Computed values

the learned potential PET-MAD, at its own relaxed structure and not DFT's gives K2Ga4O7 (P-31m) a volume, as a learned potential alone relaxes it of 11.89 Å³ per atom, a formation energy, as a learned potential alone relaxes it of -2.077 eV per atom and an energy above rivals, as a learned potential alone relaxes it of -9 meV per atom. the learned potential PET-OMATPES, at its own relaxed structure and not DFT's predicts that LiV3O2N2 (P63/mmc) has a volume, as a learned potential alone relaxes it of 8.30 Å³ per atom, a formation energy, as a learned potential alone relaxes it of -1.946 eV per atom and an energy above rivals, as a learned potential alone relaxes it of 1 meV per atom.